1. tetragonal Ir1 Pt1 Rh2(110) surface (P4/mmm, #123), 5.7-Å-thick slab: DFT-PBEsol work function 5.4 eV
2. Hf2Mn3Ga (R-3m), neutral Hf-on-Mn antisite, 24-atom cell: DFT-PBEsol mean outward shift of the defect site's first shell of neighbours 0.102 Å, largest shift of a host atom 0.123 Å
3. rhombohedral Al1 Cr1 In2 O6 (R3, #146), Hg replacing Al (Hg_Al), substitution level 1/4: DFT-PBEsol substitution energy 7.7 eV
4. S1 Te1 W1, Mo replacing W (Mo_W) (6-fold site) in a sheet, substitution level 1/12: DFT-r2SCAN substitution energy -0.4 eV
5. tetragonal Bi1 Ca1 Cu1 (P4/nmm, #129), Sb replacing Bi (Sb_Bi), substitution level 1/8: DFT-PBEsol density of states within about 0.4 eV of the Fermi level 0.166 states/eV per atom
6. Al1 Cl6 Co1, two-dimensional crystal: r²SCAN+rVV10 electron affinity 5.5 eV
7. orthorhombic Br1 O1 Sc1 (Pmmn, #59), two-dimensional crystal, layer count 2: r²SCAN+D3(BJ) (remark: doubtful: the cell may not be fully relaxed) calculated band gap 3.8 eV
8. rhombohedral Al4 Co3(11-20) surface (R3m, #160), 6.8-Å-thick slab: DFT-PBEsol work function 4.3 eV
9. trigonal Al2 Ga1 N2 P1 (P3m1, #156): r²SCAN+D3(BJ) volume 14 Å³ per atom
10. hexagonal Ga5 Rh1 Zr3 (P-62m, #189): DFT-PBEsol elastic constant C33 218.2 GPa, elastic constant C44 109.5 GPa, Poisson's ratio (Hill average) 0.271, longitudinal speed of sound in a polycrystal 5.488 km/s, transverse speed of sound in a polycrystal 3.077 km/s, elastic Debye temperature 397.7 K
11. orthorhombic Ba1 Bi3 Pt1(010) surface (Pmn21, #31), 6.5-Å-thick slab: vdW-DF3-opt2 density of states within about 0.2 eV of the Fermi level 0.739 states/eV per atom
12. orthorhombic Ir1 P1 Te1(001) surface (Pbca, #61), 18.3-Å-thick slab: DFT-HSE06 calculated smallest direct gap 1.303 eV